CoFe6 in No. 166 by r²SCAN => largest atomic magnetic moment 2.88 Bohr magnetons, saturation magnetization 2.53 T, magnitude of the spin polarisation of the Fermi-level density of states 60 %, energy by which FM order is favored over the best competing order 160 meV per magnetic atom
Ga2LaPdPt in No. 129 by r²SCAN => magnetic moment 0.0 μB/atom
Al5ScTi2 in No. 139, (1 1 6) face by r²SCAN => work function Φ 4.1 eV
Mo2Nb3 in No. 139 by r²SCAN => mass per unit volume 9.23 g cm⁻³, energy relative to competing phases -1 meV/atom, cohesive energy 6.23 eV atom⁻¹, DOS at the Fermi level 0.63 per eV per atom
Al3Ca2Si in No. 191 by r²SCAN => mass per unit volume 2.20 g cm⁻³, energy relative to competing phases 51 meV/atom, cohesive energy 3.62 eV atom⁻¹, DOS at the Fermi level 0.37 per eV per atom
AsClS in No. 14 by r²SCAN+rVV10 => bulk modulus B 12 GPa
Co2MgNi2Y in No. 44 by r²SCAN => mass per unit volume 6.74 g cm⁻³, energy relative to competing phases 29 meV/atom, cohesive energy 4.29 eV atom⁻¹, DOS at the Fermi level 0.43 per eV per atom
FeMgPt6 in No. 123, (1 1 3) face by r²SCAN => work function Φ 5.0 eV
CaAgPO4 in Cmcm by r²SCAN => volume 13 A^3/atom
Cu2SnTh2 in No. 65 by r²SCAN+rVV10 => volume 23 A^3/atom
L10 CoPd by r²SCAN => mass per unit volume 10.46 g cm⁻³, energy relative to competing phases 78 meV/atom, cohesive energy 4.35 eV atom⁻¹, DOS at the Fermi level 0.71 per eV per atom
L12 MnPd3 in No. 221 by r²SCAN => mass per unit volume 10.46 g cm⁻³, energy relative to competing phases -1 meV/atom, cohesive energy 4.24 eV atom⁻¹, DOS at the Fermi level 0.79 per eV per atom
Ba3Si6O12N2 in P-3, temperature: 300 by Boltzmann equation in the hybrid HSE06 => direction-averaged lattice thermal conductivity κ_lat at 300 K from the HSE06 phonon BTE 2.42 W m⁻¹ K⁻¹, HSE06 Boltzmann-transport lattice thermal conductivity κl along the poorest-conducting direction at 300 K 1.62 W m⁻¹ K⁻¹, lattice thermal conductivity anisotropy ratio κ_max/κ_min at 300 K (BTE, HSE06) 1.75, average phonon linewidth-to-frequency ratio at 300 K from the Boltzmann transport equation with HSE06 1.97 %, HSE06 BTE fraction of phonon thermal conductivity arising from intermode tunneling at 300 K 15.18 %
Mo2SeTe3 in No. 156 by r²SCAN+rVV10 => mass per unit volume 7.44 g cm⁻³, energy relative to competing phases 21 meV/atom, cohesive energy 4.10 eV atom⁻¹
Al4W in No. 8, compare: mixture by RPBE against the same mixture relaxed again => RPBE reaction energy for formation from the competing phases 12 meV/atom
Mg2NCl in R-3m, compare: mixture by RPBE => V0 (RPBE) 14.84 A^3/atom, E_form (GGA-RPBE) -1.016 eV atom⁻¹
B2Mg3O6 in No. 58 by r²SCAN+rVV10 => magnetic moment 0.0 μB/atom
rutile O2Pd by r²SCAN => mass per unit volume 7.16 g cm⁻³, energy relative to competing phases 47 meV/atom, cohesive energy 3.66 eV atom⁻¹, DOS at the Fermi level 0.64 per eV per atom; vs experiment: density = 7.44 g/cm³ (rutile, powder, pycnometric)
CaLa2O6Sn in No. 148 by HSE => HSE06 Young's modulus 145 GPa, shear modulus calculated with the HSE06 hybrid functional 57 GPa, incompressibility 104.8 GPa
Fe2LiNaO12Si4 in No. 5 by r²SCAN+U => magnetic moment 0.0 μB/atom
Co2RhS4 in Imma by HSE => calculated minimum direct band gap 1.51 eV
As3Ti5 in No. 193, double counting: fixed, bands: r2scan, kelvin: 600 by r²SCAN+DMFT at 600 K with a fixed double counting => magnetic-ion character at the poorer band edge in DMFT, set to 0 if gapless or if a wide band determines the gap 0.00 %
GeNTi6 in No. 166, (02-21) face by r²SCAN => surface energy 2.2 J/m²
CeCoSi3 in No. 107 by r²SCAN => bulk modulus B 119 GPa